- YTi3N4 (P63/mmc): HSE12s elastic constant C33 542.4 GPa, elastic constant C44 196.0 GPa, Poisson's ratio (Hill average) 0.221, longitudinal speed of sound in a polycrystal 9.523 km/s, transverse speed of sound in a polycrystal 5.700 km/s, elastic Debye temperature 864.5 K